First-principles data

r²SCAN run on ZrHf2Se5S (space group Cm) (remark: doubtful: it includes the strain energy of another functional's geometry) finished: energy of mixing from ZrHf2Se6 and ZrHf2S6 in the P-31m structure = 0.668 meV/atom
r²SCAN run on ZrHf2SeS5 (space group Cm) (remark: doubtful: it includes the strain energy of another functional's geometry) finished: energy of mixing from ZrHf2Se6 and ZrHf2S6 in the P-31m structure = 0.772 meV/atom